With TPSS, we obtain for tetragonal TiIr a density of states N(E) averaged over approximately EF ± 0.4 eV of 0.933 states/eV per atom. With PBEsol, we obtain for YScTi4Co2 [P-1] (2 + 2 superlattice) a density of states N(E) averaged over approximately EF ± 0.4 eV of 1.240 states/eV per atom. With PBEsol, we obtain for Hf1 In1 N1 Zr1 [P2/c, #13] (superlattice with 2/2 periodicity) a density of states N(E) averaged over approximately EF ± 0.4 eV of 0.391 states/eV per atom. Calculations on Ge1 La2 Lu2 O1 Si1 [I4mm, #107] (superlattice with 1/1 periodicity) with optPBE-vdW yield a density of states N(E) averaged over approximately EF ± 0.4 eV of 0.745 states/eV per atom. With r²SCAN, we obtain for Ni1 S3 Sr1 [P63/mmc, #194] (remark: doubtful: the average over energy may be far from the value at the Fermi level itself, and can even change the other way) a density of states N(E) averaged over approximately EF ± 0.4 eV of 0.392 states/eV per atom. With MS2, we obtain for Ir2SnGe [Pmma] (1 + 1 superlattice) a density of states N(E) averaged over approximately EF ± 0.4 eV of 0.387 states/eV per atom. Calculations on As1 La1 Pd2 Sb1 [P4/nmm, #129] with PBEsol yield a density of states N(E) averaged over approximately EF ± 0.4 eV of 0.367 states/eV per atom. With LDA, we obtain for In1 Sc1 Te2 [P-3m1, #164] (superlattice with 3/3 periodicity) a density of states N(E) averaged over approximately EF ± 0.4 eV of 0.427 states/eV per atom.